Formula & Space group & Functional & Result \\
\hline
lithium titanium sulfide (Li$_2$TiS$_3$) & #12 & HSE06 & calculated smallest valence-to-conduction band separation at the same k-point 1.77 eV \\
B$_2$LuO$_6$Y & #12 & r2SCAN0 & calculated smallest valence-to-conduction band separation at the same k-point 8.34 eV; ρ$_{calc}$ 6.01 g/cm3; decomposition energy (negative if stable) 2 meV atom⁻¹ \\
GeSiC2 & P-4m2 & r2SCAN+rVV10 & calculated smallest valence-to-conduction band separation at the same k-point 2.12 eV \\
lithium indium silicide (LiInSi) & #216 & r2SCAN & calculated smallest valence-to-conduction band separation at the same k-point 1.00 eV \\
F$_8$SSi & #81 & HSE06+D3 & calculated smallest valence-to-conduction band separation at the same k-point 7.48 eV; ρ$_{calc}$ 2.03 g/cm3; decomposition energy (negative if stable) 70 meV atom⁻¹ \\
platinum tin sulfide (PtSn$_2$S$_6$) & #162 & HSE06+D3 & calculated smallest valence-to-conduction band separation at the same k-point 2.40 eV; ρ$_{calc}$ 5.57 g/cm3; decomposition energy (negative if stable) -14 meV atom⁻¹ \\
gold gallium oxide (AuGaO$_2$) & #194 & HSE06 & calculated smallest valence-to-conduction band separation at the same k-point 2.69 eV \\
AsInSe$_3$Zn$_3$ & #25 & HSE06 & calculated smallest valence-to-conduction band separation at the same k-point 1.45 eV; calculated E$_g$^SOC 1.40 eV; ρ$_{calc}$ 5.26 g/cm3; decomposition energy (negative if stable) 36 meV atom⁻¹ \\
potassium magnesium phosphide (KMgP$_7$) & #144 & r2SCAN & calculated smallest valence-to-conduction band separation at the same k-point 2.93 eV \\
Ac$_2$BiLaO$_4$TeTh & #129 & HSE06 & calculated smallest valence-to-conduction band separation at the same k-point 1.04 eV; ρ$_{calc}$ 8.78 g/cm3; decomposition energy (negative if stable) 75 meV atom⁻¹ \\
Cu2BC4NI2 & C2 & HSE06 & calculated smallest valence-to-conduction band separation at the same k-point 0.16 eV; calculated E$_g$^SOC 0.16 eV \\
copper tungsten telluride (Cu$_2$WTe$_4$) & #121 & HSE06 & calculated smallest valence-to-conduction band separation at the same k-point 1.29 eV \\